LAK on r2SCAN geometries predicts that an O atom (neighbours Ga at 1.83 Å (which has 4 O), Ga at 1.93 Å (5 O), Ga at 1.97 Å (4 O); 3.03 Å from the defect) at an O vacancy (charge 0; the missing O was bonded to 3 Ga; nearest metals Ga at 1.4 Å, Ga at 1.7 Å, Ga at 2.3 Å, Ga at 3.3 Å and Ga at 3.4 Å) in Ga2O3 in the amorphous phase (remark: such values missed their lab check; a learned potential made the glass; includes a lasting rearrangement of the glass) has a quadrupole coupling C_Q of ¹⁷O of 5.25 MHz and a field-gradient asymmetry η of 0.32.